Within rVV10, PbMg2I3Br3 (Pm) (remark: doubtful: it includes the strain energy of another functional's geometry) is found to have a ΔH_mix relative to PbMg2I6 (R3m) and PbMg2Br6 (R3m) of 7.908 meV/atom.